| Compound | System | Functional | Remark | Triplet-to-singlet electronic energy change [eV] |
|---|---|---|---|---|
| gaseous CoCp(CO)(OH2) | name: aqua(carbonyl)(cyclopentadienyl)cobalt | B2GP-PLYP-D3(BJ)//ωB97X-D3(BJ) | the singlet is spin-contaminated, so the true gap may differ much; a ground state's spin is unsure; spin-contaminated | -0.37 |
| gaseous Ni(OH)(dmamp) | name: (1-dimethylamino-2-methyl-2-propoxo)(hydroxo)nickel | r2SCAN-D4//ωB97X-D3(BJ) | the singlet is spin-contaminated, so the true gap is probably about twice this | 0.52 |
| gaseous CoCp(CO)(NMe3) | name: carbonyl(cyclopentadienyl)(trimethylamine)cobalt | PBE0-D3(BJ)//ωB97X-D3(BJ) | a ground state's spin is unsure | 0.20 |